Relaxed structures from a DFT study of interstitial C at the threading edge (a-type) dislocation in AlN (P63mc)

They can include metastable forms and reference structures, such as a clean host or a free molecule. Learned potentials proposed many of the starting structures, and made any amorphous part.

The defect in the dipole's cell (Al340CN340, charge -1, net moment 1 μB), relaxed in r2SCAN:
681
Lattice="26.4386 0 -0.0002 1.6211 26.9622 -0.0001 0 0 9.9566" pbc="T T T"
Al 2.907 19.495 0.002
C 23.339 20.674 1.557
N 8.986 9.052 1.824
N 22.216 16.323 1.845
N 19.309 16.456 1.847
N 20.85 19.063 1.797
N 18 19.361 1.844
N 20 21.913 1.833
N 18.922 0.148 1.9
N 22.188 0.114 1.905
N 25.495 0.247 1.907
N 2.387 0.441 1.903
N 15.588 0.359 1.895
N 5.701 0.612 1.902
N 12.268 0.569 1.897
N 8.983 0.675 1.9
N 20.573 2.8 1.898
N 23.8 2.819 1.901
N 0.636 2.938 1.903
N 17.334 2.88 1.898
N 3.957 3.116 1.903
N 14.027 3.068 1.899
N 7.318 3.317 1.904
N 10.669 3.295 1.902
N 19.017 5.509 1.895
N 22.187 5.477 1.895
N 25.369 5.526 1.899
N 15.816 5.622 1.899
N 2.157 5.655 1.904
N 12.53 5.84 1.907
N 5.459 5.871 1.911
N 8.986 6.245 1.935
N 20.665 8.194 1.885
N 23.722 8.197 1.888
N 17.625 8.278 1.885
N 26.771 8.289 1.89
N 14.634 8.448 1.881
N 3.333 8.469 1.886
N 11.757 8.728 1.859
N 6.21 8.752 1.861
N 22.196 10.907 1.877
N 19.22 10.965 1.875
N 25.175 10.965 1.882
N 1.683 11.133 1.884
N 16.276 11.124 1.876
N 4.591 11.368 1.878
N 13.375 11.357 1.872
N 7.489 11.61 1.862
N 10.484 11.605 1.86
N 20.729 13.648 1.863
N 23.672 13.643 1.871
N 17.804 13.801 1.867
N 26.589 13.807 1.881
N 3.066 14.018 1.883
N 14.898 14.023 1.872
N 5.993 14.223 1.877
N 11.976 14.224 1.871
N 8.986 14.294 1.872
N 25.08 16.481 1.873
N 1.553 16.677 1.885
N 16.414 16.698 1.864
N 4.49 16.867 1.884
N 13.477 16.879 1.871
N 7.48 16.97 1.881
N 10.49 16.973 1.876
N 23.616 19.185 1.857
N 26.434 19.32 1.875
N 2.927 19.507 1.888
N 15.042 19.536 1.867
N 5.938 19.627 1.887
N 12.029 19.641 1.877
N 8.984 19.673 1.883
N 24.386 21.717 1.916
N 16.835 22.128 1.872
N 27.539 22.068 1.893
N 4.255 22.227 1.895
N 7.406 22.319 1.892
N 10.55 22.335 1.887
N 13.69 22.269 1.881
N 22.164 24.323 1.909
N 25.555 24.487 1.914
N 18.741 24.618 1.886
N 2.465 24.739 1.904
N 15.437 24.83 1.887
N 5.739 24.9 1.899
N 8.974 24.982 1.896
N 12.194 24.959 1.892
Al 19.358 18.243 2.438
Al 21.401 20.759 2.388
Al 18.349 21.131 2.44
Al 22.186 1.931 2.478
Al 18.944 1.965 2.474
Al 25.458 2.046 2.482
Al 2.331 2.228 2.483
Al 15.645 2.153 2.475
Al 5.666 2.411 2.481
Al 12.315 2.369 2.476
Al 8.99 2.486 2.478
Al 20.595 4.602 2.479
Al 23.785 4.621 2.481
Al 0.569 4.731 2.484
Al 17.395 4.682 2.478
Al 3.846 4.901 2.486
Al 14.135 4.857 2.481
Al 7.216 5.105 2.503
Al 10.784 5.081 2.504
Al 19.116 7.309 2.481
Al 22.193 7.277 2.482
Al 25.275 7.325 2.485
Al 1.902 7.447 2.489
Al 16.064 7.419 2.483
Al 4.902 7.634 2.49
Al 13.068 7.607 2.486
Al 7.724 7.934 2.497
Al 10.235 7.915 2.494
Al 20.691 9.99 2.479
Al 23.701 9.992 2.482
Al 17.7 10.078 2.478
Al 26.698 10.087 2.485
Al 14.749 10.25 2.477
Al 3.215 10.267 2.485
Al 6.119 10.523 2.481
Al 11.847 10.506 2.476
Al 8.985 10.749 2.477
Al 22.198 12.694 2.475
Al 19.227 12.757 2.471
Al 25.171 12.755 2.482
Al 1.668 12.931 2.484
Al 16.29 12.924 2.472
Al 13.38 13.148 2.474
Al 4.587 13.153 2.483
Al 7.505 13.359 2.483
Al 10.466 13.356 2.48
Al 20.727 15.428 2.461
Al 23.682 15.417 2.48
Al 17.802 15.596 2.462
Al 26.591 15.599 2.484
Al 3.071 15.808 2.486
Al 14.897 15.82 2.469
Al 6.008 15.996 2.485
Al 11.963 16 2.477
Al 8.986 16.064 2.482
Al 22.226 18.074 2.459
Al 25.074 18.255 2.498
Al 1.509 18.464 2.492
Al 16.476 18.498 2.458
Al 4.46 18.651 2.487
Al 13.512 18.666 2.471
Al 7.471 18.75 2.482
Al 10.5 18.755 2.477
Al 26.079 21.049 2.506
Al 2.725 21.283 2.483
Al 15.225 21.318 2.46
Al 5.854 21.409 2.48
Al 12.104 21.426 2.47
Al 8.982 21.457 2.477
Al 23.927 23.523 2.489
Al 20.349 23.654 2.452
Al 27.305 23.828 2.487
Al 17.033 23.903 2.457
Al 4.141 24.007 2.481
Al 7.374 24.107 2.477
Al 10.578 24.124 2.473
Al 13.786 24.056 2.466
Al 22.174 26.186 2.472
Al 25.488 26.301 2.48
Al 18.829 26.403 2.468
Al 2.386 26.52 2.483
Al 15.508 26.619 2.469
Al 5.697 26.689 2.479
Al 8.973 26.779 2.476
Al 12.226 26.755 2.472
N 7.694 7.841 4.348
N 10.267 7.828 4.346
N 8.984 10.719 4.333
N 20.716 15.39 4.34
N 17.783 15.566 4.349
N 22.246 18.006 4.306
N 19.341 18.205 4.313
N 21.341 20.747 4.258
N 18.94 1.991 4.388
N 22.189 1.957 4.39
N 25.463 2.078 4.39
N 15.641 2.182 4.386
N 2.334 2.26 4.392
N 5.67 2.44 4.395
N 12.308 2.397 4.391
N 8.989 2.51 4.393
N 20.596 4.615 4.384
N 23.787 4.636 4.386
N 17.397 4.696 4.384
N 0.568 4.751 4.387
N 3.842 4.924 4.392
N 14.138 4.878 4.388
N 7.229 5.137 4.398
N 10.764 5.117 4.396
N 19.121 7.304 4.374
N 22.194 7.275 4.376
N 25.272 7.322 4.377
N 1.889 7.439 4.376
N 16.077 7.408 4.372
N 4.87 7.609 4.369
N 13.098 7.582 4.366
N 20.689 9.974 4.367
N 23.704 9.978 4.371
N 17.694 10.059 4.366
N 26.704 10.069 4.373
N 3.222 10.245 4.372
N 14.742 10.227 4.366
N 6.124 10.494 4.36
N 11.842 10.476 4.357
N 19.214 12.73 4.357
N 22.198 12.669 4.361
N 25.185 12.728 4.368
N 1.687 12.904 4.373
N 16.272 12.898 4.361
N 4.603 13.13 4.37
N 13.363 13.123 4.362
N 7.513 13.338 4.357
N 10.457 13.334 4.355
N 23.695 15.376 4.356
N 26.613 15.563 4.369
N 3.086 15.788 4.374
N 14.88 15.796 4.359
N 6.018 15.98 4.369
N 11.951 15.982 4.362
N 8.986 16.05 4.364
N 25.065 18.196 4.358
N 1.504 18.45 4.378
N 16.465 18.476 4.35
N 4.462 18.641 4.378
N 7.472 18.743 4.374
N 10.497 18.747 4.369
N 13.504 18.653 4.363
N 18.33 21.135 4.352
N 26.07 21.078 4.389
N 2.725 21.288 4.39
N 15.22 21.32 4.367
N 5.854 21.414 4.385
N 12.102 21.429 4.374
N 8.982 21.462 4.379
N 23.92 23.566 4.395
N 20.363 23.705 4.372
N 17.032 23.93 4.373
N 27.301 23.863 4.402
N 4.142 24.029 4.393
N 7.375 24.124 4.387
N 10.578 24.138 4.382
N 13.784 24.073 4.378
N 22.174 26.221 4.394
N 25.494 26.344 4.392
N 18.826 26.439 4.383
N 2.39 26.556 4.394
N 15.502 26.649 4.383
N 5.701 26.718 4.392
N 8.975 26.801 4.389
N 12.223 26.778 4.386
Al 12.543 5.847 4.942
Al 5.443 5.88 4.945
Al 8.983 6.301 4.865
Al 8.985 8.994 4.947
Al 19.309 16.446 4.943
Al 20.878 19.08 4.882
Al 18.024 19.344 4.937
Al 20.061 21.881 4.896
Al 16.852 22.128 4.945
Al 22.191 0.14 4.965
Al 18.918 0.172 4.957
Al 25.498 0.279 4.97
Al 15.59 0.381 4.959
Al 2.387 0.469 4.971
Al 5.701 0.634 4.967
Al 12.269 0.588 4.96
Al 8.984 0.692 4.963
Al 20.573 2.815 4.964
Al 23.802 2.839 4.967
Al 17.333 2.899 4.961
Al 0.637 2.964 4.967
Al 3.955 3.142 4.966
Al 14.029 3.09 4.96
Al 7.318 3.341 4.958
Al 10.67 3.32 4.955
Al 19.022 5.516 4.963
Al 22.188 5.486 4.965
Al 25.366 5.537 4.966
Al 15.826 5.63 4.958
Al 2.147 5.667 4.963
Al 20.666 8.19 4.966
Al 23.721 8.194 4.969
Al 17.629 8.27 4.965
Al 26.767 8.283 4.971
Al 14.641 8.433 4.966
Al 3.326 8.456 4.971
Al 6.214 8.717 4.962
Al 11.754 8.694 4.958
Al 22.195 10.896 4.968
Al 19.214 10.952 4.964
Al 25.18 10.952 4.972
Al 1.691 11.116 4.973
Al 16.268 11.107 4.964
Al 4.602 11.347 4.971
Al 13.364 11.335 4.964
Al 7.5 11.582 4.967
Al 10.473 11.576 4.964
Al 20.721 13.631 4.96
Al 23.676 13.623 4.971
Al 17.793 13.785 4.958
Al 26.603 13.784 4.974
Al 3.079 14 4.974
Al 14.885 14.003 4.96
Al 6.005 14.205 4.972
Al 11.964 14.205 4.965
Al 8.986 14.279 4.967
Al 22.209 16.293 4.96
Al 25.09 16.44 4.981
Al 1.555 16.66 4.978
Al 16.41 16.68 4.952
Al 4.496 16.853 4.976
Al 13.471 16.863 4.962
Al 7.483 16.959 4.972
Al 10.488 16.962 4.968
Al 23.562 19.101 5.026
Al 26.387 19.305 4.994
Al 2.91 19.497 4.984
Al 15.054 19.523 4.957
Al 5.933 19.621 4.977
Al 12.033 19.635 4.965
Al 8.984 19.669 4.971
Al 27.527 22.078 5
Al 4.247 22.234 4.979
Al 7.405 22.326 4.972
Al 10.553 22.34 4.966
Al 13.698 22.272 4.96
Al 22.16 24.363 4.958
Al 25.558 24.536 4.987
Al 18.754 24.63 4.952
Al 2.46 24.765 4.978
Al 15.445 24.845 4.957
Al 5.737 24.919 4.972
Al 8.975 24.996 4.967
Al 12.198 24.972 4.962
Al 24.353 21.773 5.055
N 20.814 19.023 6.75
N 11.757 8.728 6.838
N 6.21 8.752 6.839
N 8.986 9.052 6.803
N 7.489 11.61 6.84
N 10.484 11.605 6.839
N 20.72 13.631 6.841
N 23.671 13.631 6.849
N 17.799 13.796 6.845
N 11.975 14.224 6.849
N 22.191 16.274 6.825
N 19.298 16.442 6.824
N 16.409 16.697 6.843
N 13.474 16.88 6.85
N 23.536 19.073 6.845
N 17.988 19.36 6.826
N 15.037 19.537 6.845
N 20.021 21.902 6.804
N 16.835 22.13 6.845
N 22.188 0.132 6.884
N 18.919 0.156 6.878
N 25.506 0.272 6.884
N 2.389 0.444 6.881
N 15.589 0.357 6.873
N 5.701 0.613 6.88
N 12.268 0.568 6.875
N 8.983 0.675 6.879
N 20.571 2.805 6.876
N 23.801 2.825 6.88
N 0.641 2.946 6.88
N 17.333 2.882 6.876
N 3.958 3.118 6.881
N 14.027 3.067 6.877
N 7.318 3.317 6.882
N 10.669 3.295 6.88
N 19.016 5.51 6.873
N 22.187 5.479 6.873
N 25.37 5.527 6.877
N 15.815 5.622 6.877
N 2.159 5.657 6.882
N 12.53 5.84 6.885
N 5.459 5.872 6.889
N 8.986 6.245 6.914
N 20.664 8.192 6.864
N 23.722 8.196 6.866
N 17.624 8.277 6.862
N 26.772 8.288 6.868
N 14.633 8.447 6.86
N 3.334 8.469 6.864
N 22.195 10.902 6.855
N 19.217 10.959 6.853
N 25.176 10.962 6.86
N 1.685 11.131 6.863
N 16.274 11.122 6.854
N 4.591 11.368 6.856
N 13.374 11.357 6.851
N 26.594 13.798 6.861
N 3.067 14.018 6.862
N 14.896 14.022 6.85
N 5.993 14.224 6.855
N 8.986 14.295 6.85
N 25.092 16.448 6.859
N 1.552 16.677 6.864
N 4.49 16.867 6.862
N 7.48 16.97 6.859
N 10.489 16.973 6.855
N 26.403 19.324 6.865
N 2.917 19.506 6.868
N 5.934 19.626 6.866
N 12.027 19.642 6.855
N 8.982 19.673 6.862
N 24.418 21.914 6.875
N 27.533 22.067 6.89
N 4.251 22.226 6.877
N 7.405 22.319 6.871
N 10.549 22.335 6.866
N 13.689 22.27 6.859
N 22.163 24.355 6.889
N 18.746 24.611 6.866
N 25.583 24.574 6.897
N 2.466 24.744 6.884
N 15.438 24.829 6.865
N 5.738 24.9 6.878
N 8.974 24.982 6.874
N 12.194 24.959 6.87
Al 19.22 12.748 7.45
Al 16.286 12.921 7.45
Al 20.71 15.404 7.442
Al 17.792 15.588 7.44
Al 14.893 15.819 7.447
Al 22.213 18.031 7.422
Al 19.33 18.221 7.419
Al 16.465 18.497 7.437
Al 13.508 18.667 7.449
Al 21.262 20.655 7.434
Al 18.334 21.13 7.418
Al 25.969 21.084 7.44
Al 15.222 21.319 7.437
Al 12.103 21.427 7.448
Al 20.368 23.656 7.427
Al 17.034 23.904 7.436
Al 13.786 24.056 7.445
Al 22.173 26.199 7.448
Al 18.831 26.401 7.445
Al 15.508 26.619 7.447
Al 22.184 1.941 7.456
Al 18.941 1.97 7.452
Al 25.464 2.061 7.461
Al 2.332 2.231 7.461
Al 15.645 2.152 7.453
Al 5.666 2.412 7.459
Al 12.315 2.368 7.454
Al 8.99 2.486 7.456
Al 20.593 4.606 7.457
Al 23.785 4.625 7.46
Al 0.572 4.736 7.462
Al 17.394 4.683 7.456
Al 3.847 4.902 7.465
Al 14.135 4.857 7.459
Al 7.216 5.105 7.481
Al 10.784 5.081 7.483
Al 19.115 7.309 7.459
Al 22.192 7.277 7.46
Al 25.276 7.325 7.463
Al 1.903 7.448 7.467
Al 16.063 7.418 7.461
Al 4.902 7.634 7.469
Al 13.068 7.607 7.464
Al 7.724 7.934 7.475
Al 10.235 7.915 7.472
Al 20.69 9.987 7.457
Al 23.701 9.991 7.46
Al 17.697 10.075 7.456
Al 26.699 10.086 7.464
Al 14.747 10.248 7.456
Al 3.216 10.267 7.463
Al 6.12 10.524 7.459
Al 11.847 10.506 7.454
Al 8.985 10.749 7.455
Al 22.195 12.688 7.453
Al 25.173 12.751 7.46
Al 1.672 12.928 7.463
Al 13.378 13.148 7.452
Al 4.588 13.154 7.461
Al 7.505 13.359 7.462
Al 10.466 13.355 7.458
Al 23.679 15.407 7.453
Al 26.596 15.591 7.464
Al 3.07 15.811 7.463
Al 6.008 15.997 7.463
Al 11.961 16 7.455
Al 8.985 16.064 7.46
Al 25.007 18.253 7.45
Al 1.483 18.471 7.463
Al 4.452 18.652 7.464
Al 7.468 18.75 7.46
Al 10.498 18.755 7.456
Al 2.71 21.282 7.462
Al 5.85 21.409 7.459
Al 8.98 21.457 7.455
Al 23.96 23.565 7.453
Al 27.291 23.837 7.457
Al 4.138 24.007 7.458
Al 7.373 24.106 7.456
Al 10.578 24.124 7.451
Al 25.5 26.344 7.462
Al 2.386 26.525 7.46
Al 5.697 26.689 7.457
Al 8.973 26.779 7.454
Al 12.226 26.755 7.451
N 21.262 20.719 9.22
N 4.87 7.609 9.347
N 13.098 7.582 9.344
N 7.693 7.841 9.326
N 10.267 7.828 9.325
N 20.689 9.974 9.346
N 23.704 9.978 9.349
N 17.693 10.058 9.345
N 14.742 10.226 9.345
N 6.123 10.494 9.338
N 11.842 10.476 9.336
N 8.984 10.719 9.312
N 19.212 12.729 9.337
N 22.197 12.67 9.34
N 25.184 12.73 9.347
N 16.27 12.896 9.34
N 4.602 13.13 9.348
N 13.362 13.123 9.34
N 7.512 13.338 9.336
N 10.457 13.334 9.333
N 20.709 15.387 9.324
N 23.69 15.38 9.334
N 17.777 15.562 9.327
N 14.877 15.795 9.337
N 6.017 15.98 9.347
N 8.985 16.05 9.343
N 11.95 15.982 9.34
N 22.218 18.009 9.3
N 19.323 18.196 9.296
N 25.039 18.222 9.341
N 16.455 18.475 9.328
N 10.495 18.747 9.347
N 13.501 18.653 9.341
N 18.31 21.137 9.327
N 15.214 21.32 9.345
N 20.362 23.701 9.348
N 18.94 1.991 9.367
N 22.188 1.958 9.37
N 25.463 2.079 9.371
N 15.641 2.183 9.364
N 2.334 2.26 9.37
N 5.67 2.439 9.373
N 12.308 2.397 9.369
N 8.989 2.51 9.371
N 20.596 4.615 9.363
N 23.787 4.636 9.364
N 17.397 4.697 9.363
N 0.568 4.751 9.367
N 3.842 4.924 9.37
N 14.138 4.878 9.366
N 7.229 5.137 9.377
N 10.763 5.117 9.374
N 19.121 7.304 9.352
N 22.194 7.275 9.355
N 25.272 7.323 9.356
N 1.889 7.439 9.355
N 16.077 7.408 9.35
N 26.704 10.07 9.352
N 3.221 10.246 9.351
N 1.685 12.906 9.352
N 26.607 15.571 9.353
N 3.085 15.788 9.352
N 1.498 18.45 9.353
N 4.459 18.64 9.356
N 7.47 18.743 9.352
N 26.018 21.074 9.365
N 2.711 21.285 9.371
N 5.85 21.414 9.363
N 12.1 21.429 9.352
N 8.979 21.462 9.357
N 23.915 23.568 9.403
N 17.03 23.93 9.352
N 27.293 23.863 9.378
N 4.139 24.028 9.371
N 7.374 24.123 9.365
N 10.577 24.138 9.36
N 13.783 24.073 9.356
N 22.172 26.221 9.375
N 25.493 26.35 9.383
N 18.825 26.44 9.36
N 2.389 26.555 9.373
N 15.502 26.65 9.361
N 5.701 26.717 9.37
N 8.974 26.801 9.367
N 12.223 26.779 9.364
Al 8.983 6.301 9.843
Al 22.187 0.142 9.944
Al 18.916 0.173 9.936
Al 15.589 0.381 9.937
Al 2.386 0.469 9.949
Al 5.701 0.634 9.945
Al 12.269 0.589 9.939
Al 8.984 0.692 9.941
Al 20.573 2.816 9.943
Al 23.802 2.84 9.945
Al 17.333 2.899 9.939
Al 0.637 2.964 9.947
Al 3.955 3.142 9.944
Al 14.029 3.09 9.938
Al 7.318 3.341 9.936
Al 10.67 3.321 9.934
Al 19.022 5.516 9.941
Al 22.188 5.486 9.944
Al 25.366 5.537 9.944
Al 15.826 5.63 9.936
Al 2.147 5.668 9.941
Al 12.543 5.847 9.921
Al 5.443 5.88 9.924
Al 20.666 8.19 9.945
Al 23.721 8.195 9.947
Al 17.629 8.27 9.944
Al 26.767 8.284 9.949
Al 14.641 8.432 9.944
Al 3.326 8.456 9.95
Al 6.213 8.717 9.94
Al 11.754 8.694 9.937
Al 8.985 8.994 9.925
Al 22.195 10.897 9.946
Al 19.214 10.951 9.944
Al 16.268 11.106 9.942
Al 4.602 11.347 9.949
Al 13.364 11.335 9.942
Al 7.5 11.582 9.945
Al 10.473 11.576 9.943
Al 20.72 13.629 9.94
Al 23.675 13.626 9.947
Al 17.791 13.783 9.937
Al 14.884 14.002 9.939
Al 11.963 14.204 9.943
Al 8.986 14.279 9.946
Al 22.203 16.293 9.934
Al 19.3 16.44 9.925
Al 25.081 16.454 9.945
Al 16.406 16.679 9.931
Al 13.469 16.863 9.941
Al 10.487 16.962 9.946
Al 20.846 19.067 9.889
Al 23.531 19.133 9.915
Al 18.01 19.345 9.915
Al 15.048 19.524 9.936
Al 12.031 19.635 9.944
Al 8.983 19.669 9.949
Al 24.335 21.78 9.944
Al 20.032 21.884 9.887
Al 16.842 22.131 9.929
Al 7.402 22.326 9.95
Al 10.551 22.34 9.945
Al 13.695 22.273 9.938
Al 22.149 24.364 9.933
Al 18.752 24.632 9.928
Al 15.443 24.846 9.935
Al 5.735 24.918 9.95
Al 8.974 24.996 9.945
Al 12.197 24.972 9.941
Al 25.499 0.28 9.95
Al 25.179 10.954 9.95
Al 1.69 11.117 9.951
Al 26.6 13.788 9.951
Al 3.079 14 9.952
Al 6.005 14.205 9.95
Al 1.555 16.662 9.954
Al 4.495 16.853 9.954
Al 7.482 16.959 9.95
Al 26.386 19.304 9.951
Al 5.931 19.621 9.954
Al 27.508 22.075 9.952
Al 4.241 22.233 9.954
Al 25.558 24.538 9.953
Al 2.457 24.763 9.953
